First-principles data

Crystal	Symmetry	Functional	Remark	Result
Ta₂WTiO₈	Pm, no. 6	MACE-MPA-0 (machine-learned potential)	doubtful: it relaxed to a cell whose proportions differ from the given one's by over 8%	shear modulus (Hill average) 59.17 GPa; Young's modulus (Hill average) 158.9 GPa; Poisson's ratio (Hill average) 0.343; longitudinal speed of sound in a polycrystal 5.461 km/s; transverse speed of sound in a polycrystal 2.672 km/s; elastic Debye temperature 389.8 K
MgMn₅S₃Se₃	P3m1, no. 156	SevenNet-0 (machine-learned potential)	-	shear modulus (Hill average) 15.32 GPa; Young's modulus (Hill average) 41.83 GPa; elastic constant C11 70.79 GPa; elastic constant C12 41.62 GPa; elastic constant C13 39.88 GPa; elastic constant C33 81.95 GPa